According to DD-r²SCAN, Te_Si–V_Si in 3C-SiC (space group F-43m, cubic) (ground-state configuration along the migration path) (remark: a rival form or path lies close; not checked against measurements) has a relaxation volume (charge +1, Fermi level at the valence band top) of -1.7 Å³ and a relaxation volume (charge +1, Fermi level at the conduction band bottom) of -2.0 Å³.
At the r2SCAN level, As_Ga–Zn_Ga in cubic GaAs (lowest formation energy configuration for each q) shows a relaxation volume (charge 0) of 6.4 Å³, a slope of the formation energy with tensile biaxial strain in the (001) plane (charge 0) of -33 meV/%, a slope of the formation energy with tensile strain under uniaxial stress along [110] (charge 0, minimum over orientations) of -23 meV/% and a slope of the formation energy with tensile strain under uniaxial stress along [110] (charge 0, maximum over orientations) of -9 meV/%.
According to HSE06, Be_C–C_i in C (space group Fd-3m, cubic) (lowest formation energy configuration for each q) (remark: the spin is unsure) has a relaxation volume (charge -2, Fermi level at the valence band top) of 13.6 Å³, a relaxation volume (charge -2, Fermi level at the conduction band bottom) of 11.9 Å³, a slope of the formation energy with tensile biaxial strain in the (001) plane (charge -2, Fermi level at the valence band top, minimum over orientations) of -1065 meV/%, a slope of the formation energy with tensile biaxial strain in the (001) plane (charge -2, Fermi level at the valence band top, maximum over orientations) of -383 meV/%, a slope of the formation energy with tensile strain under uniaxial stress along [110] (charge -2, Fermi level at the valence band top, minimum over orientations) of -545 meV/% and a slope of the formation energy with tensile strain under uniaxial stress along [110] (charge -2, Fermi level at the valence band top, maximum over orientations) of -164 meV/%.
According to DD-r²SCAN, Na_Zn–Na_Zn in cubic ZnS (lowest formation energy configuration for each q) (remark: not checked against measurements) has a relaxation volume (charge 0) of 21.3 Å³, a slope of the formation energy with tensile biaxial strain in the (001) plane (charge 0, minimum over orientations) of -132 meV/%, a slope of the formation energy with tensile biaxial strain in the (001) plane (charge 0, maximum over orientations) of 8 meV/%, a slope of the formation energy with tensile strain under uniaxial stress along [110] (charge 0, minimum over orientations) of -75 meV/% and a slope of the formation energy with tensile strain under uniaxial stress along [110] (charge 0, maximum over orientations) of 54 meV/%.
At the HSE06 level, C_O–Ca_Ga in beta-Ga2O3 (space group C2/m, monoclinic) (lowest formation energy configuration for each q) (remark: the pair may not be bound; not checked against measurements) shows a relaxation volume (charge -2, Fermi level at the valence band top) of 22.4 Å³ and a relaxation volume (charge -2, Fermi level at the conduction band bottom) of 7.5 Å³.
According to HSE06, Si_P in zinc-blende GaP (lowest formation energy configuration for each q) (remark: not checked against measurements) has a relaxation volume (charge 0) of 4.6 Å³, a slope of the formation energy with tensile biaxial strain in the (001) plane (charge 0) of -29 meV/%, a slope of the formation energy with tensile strain under uniaxial stress along [110] (charge 0, minimum over orientations) of -34 meV/% and a slope of the formation energy with tensile strain under uniaxial stress along [110] (charge 0, maximum over orientations) of 6 meV/%.
According to r2SCAN, carbon diffusing interstitially in TaN (space group P-62m, hexagonal) (C substitutional on a N site by kick-out in the ground state, highest saddle of [001] migration, C coordinated by 1 N, host N atoms off their lattice sites) (remark: rough, from a coarse k-mesh) has a relaxation volume of 11.1 Å³.
At the r2SCAN level, Be_Ga–S_As in CuAu-I ordered In0.5Ga0.5As (chemically ordered alloy, most stable configuration at every charge state) (remark: not checked against measurements) shows a relaxation volume (charge 0) of -17.4 Å³, a slope of the formation energy with tensile biaxial strain in the (001) plane (charge 0) of 72 meV/%, a slope of the formation energy with tensile strain under uniaxial stress along [100] of the tetragonal cell (charge 0, minimum over orientations) of 31 meV/% and a slope of the formation energy with tensile strain under uniaxial stress along [100] of the tetragonal cell (charge 0, maximum over orientations) of 40 meV/%.
According to r2SCAN, Lu_Hf–Nb_Hf in monoclinic HfO2 (lowest formation energy configuration for each q) (remark: not checked against measurements) has a relaxation volume (charge -1, Fermi level at the valence band top) of 4.3 Å³ and a relaxation volume (charge -1, Fermi level at the conduction band bottom) of 3.5 Å³.
At the PBEsol level, Sn_i in zinc-blende InP (ground-state configuration along the migration path) (remark: a rival form or path lies close; the same calculation in r2SCAN missed its lab check) shows a relaxation volume (charge 0) of 33.4 Å³.
According to HSE06, Ga on Al's site next to La on Al's site in alpha-Al2O3 (space group R-3c) (in its lowest form at each charge) (remark: not checked against measurements) has a relaxation volume (charge -2, Fermi level at the valence band top) of 32.2 Å³, a relaxation volume (charge -2, Fermi level at the conduction band bottom) of 15.8 Å³, a slope of the formation energy with tensile biaxial strain in the (001) plane (charge -2, Fermi level at the valence band top) of -1260 meV/%, a slope of the formation energy with tensile strain under uniaxial stress along [100] (charge -2, Fermi level at the valence band top, minimum over orientations) of -495 meV/% and a slope of the formation energy with tensile strain under uniaxial stress along [100] (charge -2, Fermi level at the valence band top, maximum over orientations) of -384 meV/%.
According to HSE06, Ag_Zn–Li_i in wurtzite ZnO (space group P6_3mc, hexagonal) (lowest formation energy configuration for each q) (remark: not checked against measurements) has a relaxation volume (charge +1, Fermi level at the valence band top) of 12.2 Å³, a relaxation volume (charge +1, Fermi level at the conduction band bottom) of 14.7 Å³, a slope of the formation energy with tensile biaxial strain in the (001) plane (charge +1, Fermi level at the valence band top) of -88 meV/%, a slope of the formation energy with tensile strain under uniaxial stress along [100] (charge +1, Fermi level at the valence band top, minimum over orientations) of -42 meV/% and a slope of the formation energy with tensile strain under uniaxial stress along [100] (charge +1, Fermi level at the valence band top, maximum over orientations) of -16 meV/%.
At the r2SCAN level, Mo_In–Zn_In in bixbyite In2O3 (space group Ia-3, cubic) (lowest formation energy configuration for each q) (remark: not checked against measurements) shows a relaxation volume (charge +2, Fermi level at the valence band top) of -4.3 Å³, a relaxation volume (charge +2, Fermi level at the conduction band bottom) of 6.5 Å³, a slope of the formation energy with tensile biaxial strain in the (001) plane (charge +2, Fermi level at the valence band top, minimum over orientations) of 16 meV/%, a slope of the formation energy with tensile biaxial strain in the (001) plane (charge +2, Fermi level at the valence band top, maximum over orientations) of 71 meV/%, a slope of the formation energy with tensile strain under uniaxial stress along [110] (charge +2, Fermi level at the valence band top, minimum over orientations) of -14 meV/% and a slope of the formation energy with tensile strain under uniaxial stress along [110] (charge +2, Fermi level at the valence band top, maximum over orientations) of 32 meV/%.
At the r2SCAN level, an added Zn atom in CoSi2 (space group Fm-3m) (having taken the site of one Co, which it pushed off) shows a relaxation volume (192-site supercell) of 10.8 Å³, a distance from the defect atom to the nearest Si atom of 2.44 Å and a Bader charge of the Zn defect atom of -0.34 e.
According to DD-r²SCAN, As on N's site next to Be on Ga's site in wurtzite GaN (space group P63mc) (in its lowest form at each charge) (remark: not checked against measurements) has a relaxation volume (charge 0) of 8.7 Å³, a slope of the formation energy with tensile biaxial strain in the (001) plane (charge 0) of -148 meV/%, a slope of the formation energy with tensile strain under uniaxial stress along [100] (charge 0, minimum over orientations) of -61 meV/% and a slope of the formation energy with tensile strain under uniaxial stress along [100] (charge 0, maximum over orientations) of -44 meV/%.
At the HSE06 level, an interstitial vanadium atom in monoclinic ZrO2 (ground-state configuration along the migration path) (remark: a rival form or path lies close; not checked against measurements) shows a relaxation volume (charge +2, Fermi level at the valence band top) of 7.2 Å³ and a relaxation volume (charge +2, Fermi level at the conduction band bottom) of 6.0 Å³.
At the r2SCAN level, V_O–V_Si in low quartz (SiO2) (lowest formation energy configuration for each q) (remark: depends on the cell's size; not checked against measurements) shows a relaxation volume (charge -2, Fermi level at the valence band top) of -60.0 Å³, a relaxation volume (charge -2, Fermi level at the conduction band bottom) of -89.9 Å³, a slope of the formation energy with tensile biaxial strain in the (001) plane (charge -2, Fermi level at the valence band top) of 267 meV/%, a slope of the formation energy with tensile strain under uniaxial stress along [100] (charge -2, Fermi level at the valence band top, minimum over orientations) of -33 meV/% and a slope of the formation energy with tensile strain under uniaxial stress along [100] (charge -2, Fermi level at the valence band top, maximum over orientations) of 327 meV/%.
At the DD-r²SCAN level, Li_Mg–Sc_Mg in MgO (space group Fm-3m, cubic) (lowest formation energy configuration for each q) (remark: not checked against measurements) shows a relaxation volume (charge 0) of 3.3 Å³, a slope of the formation energy with tensile biaxial strain in the (001) plane (charge 0, minimum over orientations) of -55 meV/%, a slope of the formation energy with tensile biaxial strain in the (001) plane (charge 0, maximum over orientations) of -47 meV/%, a slope of the formation energy with tensile strain under uniaxial stress along [110] (charge 0, minimum over orientations) of -26 meV/% and a slope of the formation energy with tensile strain under uniaxial stress along [110] (charge 0, maximum over orientations) of -20 meV/%.
According to r2SCAN, Cl trapped at a vacancy of Nb in Nb4N3 (space group I4/mmm) (the lowest of the inequivalent Nb sites, Cl next to 5 Nb and 8 N) (remark: rough, from a coarse k-mesh) has a relaxation volume of 6.3 Å³.
At the DD-r²SCAN level, N_O–Sr_Hf in ordered Hf0.5Zr0.5O2 (space group Pc, monoclinic) (chemically ordered alloy, most stable configuration at every charge state) (remark: not checked against measurements) shows a relaxation volume (charge +1, Fermi level at the valence band top) of 14.5 Å³, a relaxation volume (charge +1, Fermi level at the conduction band bottom) of 16.6 Å³, a slope of the formation energy with tensile biaxial strain in the (001) plane (charge +1, Fermi level at the valence band top) of -181 meV/% and a slope of the formation energy with tensile strain under uniaxial stress along [100] (charge +1, Fermi level at the valence band top) of -99 meV/%.
At the r2SCAN level, Al on Sc's site next to N on O's site in cubic Sc2O3 (space group Ia-3) (in its lowest form at each charge) (remark: not checked against measurements) shows a relaxation volume (charge +2, Fermi level at the valence band top) of -0.5 Å³ and a relaxation volume (charge +2, Fermi level at the conduction band bottom) of 2.1 Å³.
At the DD-r²SCAN level, Si_Al–Y_Al in wurtzite AlN (lowest formation energy configuration for each q) (remark: not checked against measurements) shows a relaxation volume (charge 0) of 10.7 Å³, a slope of the formation energy with tensile biaxial strain in the (001) plane (charge 0) of -235 meV/%, a slope of the formation energy with tensile strain under uniaxial stress along [100] (charge 0, minimum over orientations) of -103 meV/% and a slope of the formation energy with tensile strain under uniaxial stress along [100] (charge 0, maximum over orientations) of -53 meV/%.
According to PBEsol, S_i in cubic Y2O3 (space group Ia-3, cubic) (ground-state configuration along the migration path) (remark: not checked against measurements) has a relaxation volume (charge +2, Fermi level at the valence band top) of 15.1 Å³ and a relaxation volume (charge +2, Fermi level at the conduction band bottom) of 23.3 Å³.
At the r2SCAN level, Se on Si's site next to interstitial O in diamond cubic Si (space group Fd-3m) (in its lowest form at each charge) shows a relaxation volume (charge +1, Fermi level at the valence band top) of 16.7 Å³, a relaxation volume (charge +1, Fermi level at the conduction band bottom) of 13.8 Å³, a slope of the formation energy with tensile biaxial strain in the (001) plane (charge +1, Fermi level at the valence band top, minimum over orientations) of -138 meV/%, a slope of the formation energy with tensile biaxial strain in the (001) plane (charge +1, Fermi level at the valence band top, maximum over orientations) of -107 meV/%, a slope of the formation energy with tensile strain under uniaxial stress along [110] (charge +1, Fermi level at the valence band top, minimum over orientations) of -112 meV/% and a slope of the formation energy with tensile strain under uniaxial stress along [110] (charge +1, Fermi level at the valence band top, maximum over orientations) of -17 meV/%.